Calculated properties

amorphous HfO2 with 6.7 F per nm², tricarbonyl(trimethylenemethane)ruthenium adsorbed, 1.19 nm² cell, gas at 10 Pa by transition-state theory on r2SCAN+rVV10 (remark: not checked against measurements; one patch of a glass that a learned potential made; the slab has a lower form) → log10 of the equilibrium fractional coverage by the intact molecule, ignoring reactions (250 °C) -4.2
clean Cu(111), bis(ethylcyclopentadienyl)ruthenium adsorbed on a full inhibitor layer of (dimethylamino)dimethyl(octyl)silane (bound by SiMe2(nOct)(NMe2) → SiC12H28N* + ½ H2; 1.3 per nm²), less one molecule per cell,, 1.48 nm² cell by transition-state theory on rev-vdW-DF2//r2SCAN+rVV10 (remark: not checked against measurements; with estimated vibrations) → Arrhenius activation energy of molecular desorption (250 °C) 1.09 eV, log10 of the rate constant of molecular desorption in s⁻¹ (150 °C) 5.3, log10 of the rate constant of molecular desorption in s⁻¹ (250 °C) 7.8, log10 of the rate constant of molecular desorption in s⁻¹ (350 °C) 9.4
clean TiN(100), reaction [C4H9S]* + InMe3 → Me* + [C4H9S]InMe2 (InMe3 = trimethylindium) at a full inhibitor layer of butanethiol (bound by BuSH → C4H9S* + ½ H2; 5.6 per nm²), 1.78 nm² cell by rev-vdW-DF2//r2SCAN+rVV10 (remark: not checked against measurements; from a constrained structure, not a true saddle; its electronic state is in doubt; the constraint may raise the top; the reference layer relaxed to a lower form) → activation barrier (from the adsorbed state) 2.22 eV
OH-terminated wz-CoO(0001), 5.7 bridge-bonded OH per nm², a model for cobalt's native oxide, reaction HfCl4 → HfCl3* + Cl* at a full inhibitor layer of 3-hexyne (bound by hexyne + H* → C6H11*; 2.8 per nm²), 1.40 nm² cell by rev-vdW-DF2//r2SCAN+rVV10 (remark: not checked against measurements; in the adsorbed product the ligand only bridges to the surface; this method nearly closes the oxide's gap) → reaction energy (from the separated reactants to the adsorbed products) -0.42 eV
dried a-SiO₂ with strained, exposed Si sites and 1.4 free OH/nm², reaction O-H* + Ru(tmm)(CO)3 → O-Ru(CO)3(tmm·H)* (Ru(tmm)(CO)3 = tricarbonyl(trimethylenemethane)ruthenium) at a full inhibitor layer of butanethiol (bound by BuSH → C4H9S* + H*; 0.7 per nm²), 1.45 nm² cell, gas at 10 Pa by transition-state theory on ωB97M-V//r2SCAN+rVV10 (remark: not checked against measurements; from a constrained structure, not a true saddle; one patch of a glass that a learned potential made; the slab has a lower form; the true top may be higher; with estimated vibrations) → log10 of the reverse rate constant in s⁻¹ (250 °C) -2.1
β-Si₃N₄(0001) with surface group densities of 6.0 nm⁻² (OH) and 6.0 nm⁻² (NH), reaction O-H* + Si(nPr)(OMe)3 → O-Si(nPr)(OMe)2* + MeOH (Si(nPr)(OMe)3 = trimethoxy(propyl)silane), 1.50 nm² cell, gas at 10 Pa by transition-state theory on optB88-vdW//r2SCAN+rVV10 (remark: r2SCAN+rVV10 missed its lab check on sticking probabilities; a lower path may exist; the slab has a lower form) → Arrhenius activation energy of the reaction from the adsorbed state (250 °C) 1.16 eV, log10 of the rate constant of the reaction from the adsorbed state in s⁻¹ (250 °C) 0.5, log10 of the reverse rate constant in s⁻¹ (250 °C) 2.0, log10 of the reaction probability per collision (250 °C) -8.2
bare W(110), reaction [C4H9S]* + Si(OH)(OtBu)3 → OH* + [C4H9S]Si(OtBu)3 (Si(OH)(OtBu)3 = tris(tert-butoxy)(hydroxy)silane) at a full inhibitor layer of butanethiol (bound by BuSH → C4H9S* + ½ H2; 6.1 per nm²), less one molecule per cell,, 1.48 nm² cell, gas at 10 Pa by transition-state theory on r2SCAN+rVV10 (remark: not checked against measurements; a surface atom is drawn up, over an unknown barrier; an inhibitor lifts off the surface, over an unknown barrier; from a constrained structure, not a true saddle; the reference layer relaxed to a lower form; with estimated vibrations) → log10 of the prefactor of the reaction from the adsorbed state in s⁻¹ (250 °C) 11.5, log10 of the rate constant of the reaction from the adsorbed state in s⁻¹ (250 °C) -77.2
bare Ru(0001), reaction Ru(EtCp)2 → C14H17Ru* + H* (by C-H scission; Ru(EtCp)2 = bis(ethylcyclopentadienyl)ruthenium) at a full inhibitor layer of (dimethylamino)dimethyl(3,3,3-trifluoropropyl)silane (bound by SiMe2(C2H4CF3)(NMe2) → SiC7H15NF3* + ½ H2; 1.9 per nm²), less one molecule per cell,, 1.57 nm² cell by r2SCAN+rVV10 (remark: not checked against measurements; an unconfirmed saddle) → transition-state energy (relative to the separated reactants) -1.12 eV, activation barrier (from the adsorbed state) 0.62 eV, shift of the transition-state energy by the inhibitor (inhibited less uninhibited surface, each at its best site) 1.17 eV
clean Mo(110), reaction MoO2Cl2 → MoOCl2* + O* at a full inhibitor layer of (dimethylamino)dimethyl(octyl)silane (bound by SiMe2(nOct)(NMe2) → SiC12H28N* + ½ H2; 2.6 per nm²), 1.54 nm² cell by r2SCAN+rVV10 → Bader charge of the reacting O atom at the transition state -1.17 e
clean a-Al₂O₃ surface, inhibitor layer of (dimethylamino)trimethylsilane (bound by SiMe3(NMe2) → SiC4H12N* + CH3*), 1.11 nm² cell by ωB97M-V//r2SCAN+rVV10 (remark: r2SCAN+rVV10 missed its lab check on layers' densities and losses; one more molecule would fit; one patch of a glass that a learned potential made) → saturation coverage (until sites run out or further molecules gain over 0.6 eV less than the first) 0.9 molecules per nm²
clean Rh(111), reaction Ru(EtCp)2 → C14H17Ru* + H* (by C-H scission; Ru(EtCp)2 = bis(ethylcyclopentadienyl)ruthenium) at a full inhibitor layer of butanethiol (bound by BuSH → C4H9S* + ½ H2; 7.0 per nm²), less one molecule per cell,, 0.99 nm² cell, gas at 10 Pa by transition-state theory on optB88-vdW//r2SCAN+rVV10 (remark: not checked against measurements; a higher saddle may lie on the way; its electronic state is in doubt; r2SCAN+rVV10's magnetism here may be an artefact; the reference layer relaxed to a lower form; with estimated vibrations) → Arrhenius activation energy of the reaction from the adsorbed state (250 °C) 3.83 eV, log10 of the rate constant of the reaction from the adsorbed state in s⁻¹ (250 °C) -23.9, log10 of the reverse rate constant in s⁻¹ (250 °C) 9.3, log10 of the reaction probability per collision (250 °C) -34.3
bare cubic TaN(100), distorted, reaction Si(nPr)(OMe)3 → C6H15O3Si* + H* (by C-H scission, on the surface's metal atoms; Si(nPr)(OMe)3 = trimethoxy(propyl)silane), 1.54 nm² cell, gas at 10 Pa by transition-state theory on rev-vdW-DF2//r2SCAN+rVV10 (remark: this method missed its lab check on sticking probabilities; a structure isn't fully relaxed; assumes that the H is carried off; its electronic state is in doubt; the ideal slab's distortion is peculiar to this cell) → log10 of the net rate per site in s⁻¹, ignoring competing reactions (150 °C) -1.6, log10 of the net rate per site in s⁻¹, ignoring competing reactions (250 °C) 0.9, log10 of the net rate per site in s⁻¹, ignoring competing reactions (350 °C) 2.7, log10 of the net rate per site in s⁻¹, ignoring competing reactions (450 °C) 3.7
Si₀.₅Ge₀.₅(100)-(2×1):H (1 H per dimer atom), reaction Ge-H* + PH2(tBu) → Ge-PH2* + isobutane (PH2(tBu) = (tert-butyl)phosphine), 1.22 nm² cell, gas at 10 Pa by transition-state theory on optB88-vdW//r2SCAN+rVV10 (remark: r2SCAN+rVV10 missed its lab check on sticking probabilities; a lower path may exist; a structure isn't fully relaxed; one random arrangement of the alloy; with estimated vibrations) → log10 of the net rate per site in s⁻¹, ignoring competing reactions (150 °C) -26.7, log10 of the net rate per site in s⁻¹, ignoring competing reactions (250 °C) -21.6, log10 of the net rate per site in s⁻¹, ignoring competing reactions (350 °C) -18.1, log10 of the net rate per site in s⁻¹, ignoring competing reactions (450 °C) -15.6